compound; space group; method; volume [A^3/atom]
Pb2HfNbO6; Fm-3m; r2SCAN meta-GGA; 13.7